Computed values

At the hybrid DFT (HSE06) level, PtPd3Bi8 in R-3, rhombohedral shows a calculated electronic band gap of 0.0 eV. At the MGGAC level, Mg2AlIn3Te8 in C2 shows a calculated electronic band gap of 1.8 eV. According to r2SCAN+rVV10, YNiCuSi2(100) surface in I-4m2, tetragonal (5.9 Å slab) has a calculated electronic band gap of 0.0 eV. According to PBEsol+DMFT, FeCo2Ge2 in Pmma, orthorhombic has a calculated electronic band gap of 0.0 eV. According to r2SCAN+rVV10, Rb2MnHgCl6(100) surface in Fm-3m, cubic (7.2 Å slab) (remark: not the ground state; doubtful: the run may have ended in a false, metastable or unconverged electronic or spin state) has a calculated electronic band gap of 0.9 eV. According to TASK, a nanosheet of In5GaTeSe5 in Cm, monoclinic (number of layers: 2) has a calculated electronic band gap of 2.0 eV. At the HISS level, a (11-20)-oriented film of GdCuO2 (film thickness ~7 Å, plane indexed on the ordered lattice, Ga replacing the outermost Gd atoms) shows a calculated electronic band gap of 3.7 eV. According to hybrid DFT (HSE06), MgY5Sc4 in P4/mmm, tetragonal has a calculated electronic band gap of 0.0 eV.